First-principles data

Task: estimate the PBEsol result for Cs3Rb2Br2I3 [I4/mmm, no. 139].
Answer: formation enthalpy -1.7 eV per atom

Q: What does PBE+rVV10L give for HfZr3O8 [C2/c, no. 15] (remark: doubtful: it includes the strain energy of another functional's geometry)?
A: The formation enthalpy is -3.5 eV per atom.

Task: estimate the LDA result for Pb2ZnF6 [Immm] (remark: doubtful: it includes the strain energy of another functional's geometry).
Answer: formation enthalpy -2.4 eV per atom

Task: estimate the SCAN result for LaScB2Te6 [R-3] (remark: doubtful: it includes the strain energy of another functional's geometry).
Answer: formation enthalpy -0.5 eV per atom

In the lab, ZrB2 (P6/mmm) shows a formation enthalpy of -322.6 kJ/mol (single crystal, 298.15 K, recommended value).
Q: What does SCAN give for AlB2-type ZrB2 [P6/mmm]?
A: The formation enthalpy is -1.1 eV per atom.

Task: estimate the LDA result for HfNbSn2S8 [Cm, no. 8] (remark: doubtful: it includes the strain energy of another functional's geometry).
Answer: formation enthalpy -0.9 eV per atom

Task: estimate the PBE result for AuFeTe2 [P-3m1, no. 164].
Answer: formation enthalpy 0.1 eV per atom

Q: What does rev-vdW-DF2 give for Pt4S3Se5 [P3m1, no. 156] (P3m1 order with 12% unlike pairs)?
A: The formation enthalpy is -0.4 eV per atom.